| Compound | Space group | Case | Theory | (−/0) thermodynamic transition level above the valence band edge [eV] | (−/0) thermodynamic transition level below the conduction band edge [eV] |
|---|---|---|---|---|---|
| diamond cubic elemental silicon | No. 227 | Zn(Si)–Cr(i) center, net spin 4 μB at charge 0 and 5 μB at charge -1 | HSE06 | 0.88 | 0.26 |